DFT results

revPBE gives CaCdPb in P-62m (constrained to the CaCdSn lattice) a calculated bandgap energy of 0.00 eV.

r2SCAN meta-GGA predicts that ZrGe2SiO8 in C2 (C2 order with 50% unlike pairs) (remark: doubtful: it includes the strain energy of another functional's geometry) has an energy measured from that of the C2 ordering with an unlike-pair fraction of 100% of -2.973 meV/atom.

MACE-MPA-0 (machine-learned potential) gives CaCdC2O6 in R-3 an average volume per atom of 12.4 A^3/atom.

DFT (PBE) predicts that Al2Mo in P-3m1 has an electronic DOS in a window of about ±0.2 eV centered on the Fermi energy of 0.564 states/eV per atom and an average vF of 4.289 10⁵ m/s.

DFT (PBE) gives AlIn3O6 in R3 ((0001) plane strained biaxially by -1.6%) an average volume per atom of 11.7 A^3/atom.

DFT (PBE) gives Hf3Nb4 in Fmm2 an average volume per atom of 19.8 A^3/atom.

PET-OMat-S (machine-learned potential) gives a sheet of InScSTe2 (+2% biaxial strain in its plane) a lowest q = 0 optical phonon frequency ν_opt (minus sign if imaginary) of -29.33 cm⁻¹.

PW91 predicts that W2MoC3 in P-6m2 (remark: doubtful: it includes the strain energy of another functional's geometry) has a formation energy from the elements of -0.21 eV per atom.